Calculated properties

Within r2SCAN, the Fe₈Si(301) surface (space group I4/mmm, tetragonal) is found to have a surface energy per unit area of 2.29 J m-2.
the CdSiBi₂(114) surface (space group I4̄2d, tetragonal) was studied in r2SCAN+rVV10, where its surface energy per unit area equals 0.52 J m-2.